First-principles data

Formula & Space group & System & Theory & Remark & Result \\
\hline
Eu2Mg4AgAu & Amm2 & - & PBEsol & - & calculated E_gap 0.00 eV \\
CY2 & P6_3/mmc & - & PBEsol & - & formation energy per atom -0.30 eV/atom \\
Ba3Bi2FeO9 & P-3m1 & shear strain of +4.5% between the [11-20] and [1-100] directions & PBEsol & - & magnetic moment 0.23 μ_B/atom \\
BrCa4ClH6 & C2/m & +0.75% equibiaxial strain in (010) & r²SCAN & - & d_max from Ca to its first coordination shell 2.688 Å; lattice strain perpendicular to the (010) planes -0.464 % \\
GaPtTa & P6_3/mmc & - & LDA & - & density of states within about 0.2 eV of the Fermi energy 0.651 states/eV per atom \\
Mo4TaW3 & Pmmm & - & SCAN+rVV10 & - & density of states within about 0.2 eV of the Fermi energy 0.492 states/eV per atom \\
GaMgRhZn & F-43m & - & LDA & - & formation energy per atom -0.32 eV/atom \\
GaSiTi4 & I422 & - & MS2 & doubtful: it includes the strain energy of another functional's geometry & formation energy per atom -0.50 eV/atom \\